First-principles data

crystal & space group & system & functional & m$_{e}$* [m_e] \\
\hline
cubic ZrO2 & Fm-3m & at 2.5 GPa & WC & 0.79 \\
Ba$_{2}$LaAg$_{5}$S$_{6}$ & C2/m, No. 12 & - & PBEsol & 0.54 \\